Computed values

r²SCAN gives Sr₃MnNi₂O₉ in P3̄m1 (remark: doubtful: the cell and its end members may not have kept one structure) a mixing energy relative to SrNiO₃ and SrMnO₃ in the Pm3̄m structure of 0.541 meV atom⁻¹.